DFT results

hybrid DFT (HSE06) predicts that the (100) orthorhombic inverse perovskite Ca$_{3}$GeO surface (space group Pnma, #62) (top layer Ca, then CaGeO, from the bulk band edges) (remark: The ionisation energy lies outside the usual range, so it may be wrong) has a VBM depth below vacuum of 1.83 eV.
hybrid DFT (HSE06) predicts that the (010) surface of TiVO4 (space group C2/m) (ending in TiVO4 over TiVO4, from the bulk band edges) has a VBM depth below vacuum of 6.92 eV.
hybrid DFT (HSE06) gives the (100) ordered CdTe$_{0.875}$Se$_{0.125}$ surface (space group F-43m, #216) (top layer half a plane of Cd, then 4 Te, from the bulk band edges) a VBM depth below vacuum of 5.53 eV.
DFT (r2SCAN) gives the (011) surface of YAgZrS4 (space group Imma) (ending in half a plane of Y over Ag, from the bulk band edges) a VBM depth below vacuum of 4.23 eV.
r2SCAN+rVV10 predicts that the (110) Ag$_{2}$RuO$_{2}$F$_{4}$ surface (space group C2/m, #12) (top layer F, then Ag, from the bulk band edges) has a VBM depth below vacuum of 6.60 eV.
r2SCAN+rVV10 gives the (110) NaCl-type SrTe surface (top layer half a plane of SrTe, then SrTe, from the bulk band edges) a VBM depth below vacuum of 4.73 eV.
DFT (r2SCAN) gives a (001) slab of Ba3Er2Cu2PtO10 (space group C2/m) (terminated by half a plane of O, with Cu, ErO2, Ba, ErO2, Cu, 2 O and O beneath, from the bulk band edges) (remark: 4f levels left out) a VBM depth below vacuum of 5.28 eV.
r2SCAN+U predicts that the (001) VP$_{2}$O$_{7}$ surface (space group P2$_{1}$, #4) (top layer O (out of PO$_{2}$), then PO (out of PO$_{2}$) and O, from the bulk band edges) has a VBM depth below vacuum of 8.96 eV.
DFT (r2SCAN) predicts that the (01-12) BaZn$_{3}$(BO$_{3}$)$_{2}$F$_{2}$ surface (space group P-3, #147) (top layer ZnO$_{2}$F, then O, from the bulk band edges) has a VBM depth below vacuum of 7.01 eV.
hybrid DFT (HSE06) predicts that the (001) ordered ZnSnSb$_{1.5}$P$_{0.5}$ surface (space group C2, #5) (top layer half a plane of Sb, then Zn, from the bulk band edges) has a VBM depth below vacuum of 4.66 eV.
hybrid DFT (HSE06) gives the (100) Bi$_{10}$Mo$_{3}$O$_{24}$ surface (space group C2, #5) (top layer BiO, then O, from the bulk band edges) a VBM depth below vacuum of 6.69 eV.
hybrid DFT (HSE06) predicts that the (10-11) RbTbS$_{2}$ surface (space group R-3m, #166) (top layer half a plane of Rb, then S, from the bulk band edges) (remark: 4f levels left out) has a VBM depth below vacuum of 4.88 eV.
hybrid DFT (HSE06) predicts that the (11-1) Rb$_{2}$C$_{6}$O$_{4}$Br$_{2}$·2H$_{2}$O surface (space group P2$_{1}$/c, #14) (top layer Br (out of BrH), then half a plane of Rb$_{2}$O$_{2}$, H (out of BrH) and OH, from the bulk band edges) has a VBM depth below vacuum of 5.29 eV.
hybrid DFT (HSE06) gives the (11-20) Ba$_{2}$Zn$_{2}$O$_{2}$TeSe surface (space group P3m1, #156) (top layer Ba$_{2}$Zn$_{2}$O$_{2}$TeSe, then Ba$_{2}$Zn$_{2}$O$_{2}$TeSe, from the bulk band edges) a VBM depth below vacuum of 4.12 eV.
hybrid DFT (HSE06) predicts that the (100) C$_{9}$H$_{6}$CoN$_{6}$O$_{2}$ surface (space group C2/m, #12) (top layer N, then N, from the bulk band edges) has a VBM depth below vacuum of 6.26 eV.
hybrid DFT (HSE06) gives the (001) Y$_{3}$WO$_{7}$ surface (space group C222$_{1}$, #20) (top layer 2 O, then YW, from the bulk band edges) a VBM depth below vacuum of 4.38 eV.
DFT (r2SCAN) gives the (010) Gd$_{3}$BiO$_{7}$ surface (space group P-1, #2) (top layer O, then O and 2 O, from the bulk band edges) a VBM depth below vacuum of 6.07 eV.
hybrid DFT (HSE06) gives the (110) surface of Mg2HgZnS4 (space group I-42m) (ending in HgZnS2 over S, from the bulk band edges) a VBM depth below vacuum of 7.09 eV.
DFT (r2SCAN) gives the (100) orthorhombic AgInS$_{2}$ surface (top layer AgInS$_{2}$, then AgInS$_{2}$ and AgInS$_{2}$, from the bulk band edges) a VBM depth below vacuum of 6.15 eV.
r2SCAN+rVV10 gives the (10-14) Sb$_{2}$SeS$_{2}$ surface (space group R-3m, #166) (top layer Sb, then S, from the bulk band edges) a VBM depth below vacuum of 4.91 eV.
hybrid DFT (HSE06) predicts that the (001) surface of ErBi2O4Br (space group P4/mmm) (ending in half a plane of Br over Bi, from the bulk band edges) (remark: 4f levels left out) has a VBM depth below vacuum of 7.37 eV.
hybrid DFT (HSE06) predicts that the (0001) surface of K2LiAlH6 (space group R-3m) (ending in half a plane of Li over KH3, from the bulk band edges) has a VBM depth below vacuum of 3.20 eV.
hybrid DFT (HSE06) gives the (111) surface of Ba2YNbO6 (space group Fm-3m) (ending in half a plane of Y over BaO3, from the bulk band edges) a VBM depth below vacuum of 3.75 eV.
DFT (r2SCAN) predicts that the (100) Sc$_{2}$ZrMoO$_{8}$ surface (space group Cmmm, #65) (top layer O, then O, from the bulk band edges) has a VBM depth below vacuum of 7.44 eV.